Simulation summary

Task: estimate the r2SCAN+SOC result for the (100) surface of Cs2TiClBr5 (I4mm) (14.9 Å film) (remark: doubtful: it includes the strain energy of another functional's geometry).
Answer: γ_surf 0.10 J/m^2

Q: What does DFT-PBEsol give for a thin (110)-oriented layer of PtAuGa₂ (thickness t ≈ 9 Å (ordered-cell indices), In substitution at the outermost Ga sites)?
A: The avg. NN distance r_NN is 2.552 Å, the thickness d from the bottommost to the topmost atom is 8.752 Å and the d_NN between a substituted site and the rest of the film is 2.697 Å.

Q: What does SevenNet-l3i5 (machine-learned potential) give for the Au_Ni defect in CoNi₂Al₄ (#166) (1-in-8 replacement)?
A: The energy of substitution is 0.88 eV.

Q: What does DFT (LDA) give for a (11-20) slab of ZrAgAl (#194) (d_slab = 9.1 Å)?
A: The electron work function is 4.59 eV.

Task: estimate the PET-OMAD-S (machine-learned potential) result for In2Ga2PSb3 (R-3m).
Answer: lowest optical-branch frequency at the BZ center (negative for an imaginary mode) 36.01 cm⁻¹

Task: estimate the r2SCAN+SOC result for the Pt_Pd defect (next to 8 Au and 4 Pd) in Pd₃Au₄Bi (#139) (1-in-15 replacement).
Answer: mean density of states in a window of roughly ±0.4 eV centred on E_F 0.451 states/eV per atom

Q: What does DFT-PBEsol give for Li₂ZnSiS₄ (#5)?
A: The volume per atom is 19.1 A^3/atom.

Q: What does DFT (LDA) give for In substituting for Lu in LiLuC2O6 (R-3) (1 in 4) (remark: doubtful: it includes the strain energy of another functional's geometry)?
A: The energy of substitution is 5.09 eV.

Task: estimate the r2SCAN+rVV10 result for the neutral Na_Br defect in Na₄BrI₃ (#221) (32-atom simulation cell, with respect to the elemental phases) (remark: doubtful: it includes the strain energy of another functional's geometry).
Answer: E_f 5.02 eV

Task: estimate the HSEsol result for a (110) slab of VCu₃O₆ (#36) (d_slab = 13.2 Å) (remark: doubtful: it includes the strain energy of another functional's geometry).
Answer: γ_surf 0.69 J/m^2

Q: What does r2SCAN+rVV10 give for the Co_Mn defect in MnFe₃N₄ (#121) (1-in-4 replacement)?
A: The mean density of states in a window of roughly ±0.4 eV centred on E_F is 0.666 states/eV per atom.

Task: estimate the SevenNet-0 (machine-learned potential) result for a (001) slab of Ag₃Cu (#129) (d_slab = 15.3 Å).
Answer: γ_surf 0.85 J/m^2

Q: What does HISS give for a thin (10-10)-oriented layer of La₃Pt₂NiSn₃ (thickness t ≈ 13 Å (ordered-cell indices), Y substitution at the outermost La sites)?
A: The electron work function is 3.42 eV.

Q: What does DFT-HSE06 give for a (100) slab of FeCoNi₃ (#107) (d_slab = 6.1 Å) (remark: doubtful: it includes the strain energy of another functional's geometry)?
A: The γ_surf is 1.83 J/m^2.

Q: What does DFT-PBEsol give for La₂NiCuGe₂ (#187)?
A: The mean density of states in a window of roughly ±0.4 eV centred on E_F is 0.740 states/eV per atom.

Task: estimate the MACE-MPA-0 (machine-learned potential) result for RuCoNi (#25) (remark: without LO-TO splitting).
Answer: top zone-centre optical mode 229 cm⁻¹

Q: What does DFT-PBEsol give for TaVB4 (P6/mmm)?
A: The mean density of states in a window of roughly ±0.2 eV centred on E_F is 0.384 states/eV per atom.

Task: estimate the DFT-HSE06 result for a (100) slab of BaCaPb (#62) (d_slab = 8.8 Å) (remark: doubtful: the cells may differ in a second way, such as a distortion that only some of them made, so their differences needn't come from the stated change).
Answer: electron work function 3.65 eV

Task: estimate the N12-SX result for a (010) slab of LiLa₂O₃H (#71) (d_slab = 5.6 Å).
Answer: EA 1.34 eV

Task: estimate the DFT-r2SCAN result for a (010) slab of double perovskite Ca₂NiWO₆ (d_slab = 8.3 Å).
Answer: ionization potential (IP) 5.42 eV

Task: estimate the DFT-PBEsol result for a neutral Al-on-Mn antisite in CaMn4Al8 (I4/mmm) (26-atom cell, from the pure elements) (remark: not the ground state; doubtful).
Answer: E_f 0.07 eV

Task: estimate the optPBE-vdW result for the neutral C_N defect (site 2 of 2) in Nb₈CN₃ (#164) (48-atom simulation cell, with respect to the elemental phases) (remark: doubtful: it includes the strain energy of another functional's geometry).
Answer: E_f 0.84 eV

Task: estimate the PBEsol+D3 result for the (010) surface of MgHgZnTe3 (Cm) (8.9 Å film).
Answer: ionization potential (IP) 5.34 eV

Task: estimate the r2SCAN+rVV10 result for NiCu₂Al₂ (#160).
Answer: mean density of states in a window of roughly ±0.4 eV centred on E_F 0.477 states/eV per atom